{"compound": "gaseous Ni(dmae)2", "system": "name: bis(2-dimethylaminoethoxo)nickel", "method": "ωB97X-D3(BJ)", "charge on the Ni atom from Hirshfeld population analysis (HPA) [e]": 0.16, "Hirshfeld charge on each 2-dimethylaminoethoxo ligand [e]": -0.08}